Computed values

r²SCAN run on orthorhombic Nb2Ta2TiB6 in #65 finished: elastic constant (C44) = 243 GPa, elastic constant (C55) = 263 GPa, elastic constant (C66) = 222 GPa
r²SCAN+rVV10 run on monoclinic C14H16CuN2O6 in #14 finished: electrons per atom (filled shells, C 2p) = 2.7, band centre from the valence band top (filled shells, C 2p) = -5.64 eV, electrons per atom (filled shells, O 2p) = 4.8, band centre from the valence band top (filled shells, O 2p) = -4.10 eV
r²SCAN run on hexagonal RuTaSi in #189 finished: reflectance (450 nm) = 56 %, reflectance (550 nm) = 57 %, reflectance (633 nm) = 55 %, reflectance (650 nm) = 55 %
r²SCAN run on trigonal AgTeF6 in #163 finished: interband ε2 (0.5 eV) = 0.08, interband ε2 (0.75 eV) = 0.10, interband ε2 (1 eV) = 0.00, interband ε2 (1.25 eV) = 0.98, interband ε2 (1.5 eV) = 3.6, interband ε2 (2 eV) = 2.0
r²SCAN run on triclinic hafnium titanate in #1 finished: elastic constant (C11) = 333 GPa, elastic constant (C12) = 167 GPa, elastic constant (C13) = 176 GPa, elastic constant (C22) = 245 GPa, elastic constant (C23) = 89.1 GPa, elastic constant (C33) = 336 GPa
r²SCAN+rVV10 run on monoclinic PaTl2NaSe4 in #10 finished: nearest neighbours (Pa–Se) = 2.69 Å, nearest neighbours (Na–Se) = 2.93 Å, nearest neighbours (Tl–Se) = 3.19 Å
r²SCAN shifted to the HSE06 gap run on KH2PO4 in P-1 finished: refractive index at long wavelengths = 1.51, electronic permittivity = 2.28, refractive index at 589 nm = 1.52, birefringence at long wavelengths = 0.052, birefringence at 589 nm = 0.054, Abbe number = 87; vs measured: KH2PO4 (I-42d): refractive index 1.51 (single crystal, n0), electronic permittivity 2.28 (single crystal, at 500 nm, in the basal plane, square of index near 500 nm, not long-wavelength limit), size of the birefringence 0.0339 (at 1064 nm)
HSE run on orthorhombic KCs3Te4 in #71 finished: theoretical least direct gap = 1.41 eV, theoretical band gap with spin-orbit coupling = 1.07 eV, theoretical least direct gap with spin-orbit coupling = 1.35 eV
r²SCAN run on rhombohedral SnZnAu4Mg2 in #166 finished: permittivity at 633 nm (ε1) = -24, permittivity at 633 nm (ε2) = 25
r²SCAN+rVV10 run on tetragonal C12H16AgClN4O6 in #114 finished: gap slope with pressure = -20.9 meV/GPa, theoretical gap slope with log volume = 0.28 eV, theoretical least direct gap slope with log volume = 0.16 eV, hydrostatic bulk modulus = 13.6 GPa
r²SCAN run on Fe4Co2GeSi in P-4m2 finished: volume = 11.2 Å³ per atom
r²SCAN+rVV10 run on monoclinic Ga2Cd3Te6 in #5 finished: hole mass (at 3° from c) = 0.37 m_e, hole mass (along b) = 0.67 m_e, hole mass (at 3° from the normal to the bc plane) = 2.0 m_e